Computed values

When Al3V (I4/mmm) (0.2 at.% excess V, D022 structure) is calculated with PBEsol + dilute-defect thermodynamics (remark: the same calculation in r2SCAN missed its lab check on diffusion in compounds; a lower path may exist), the effective activation energy of diffusion perpendicular to the c axis at 300 °C, V interstitial mechanism, formation and migration included is 4.88 eV.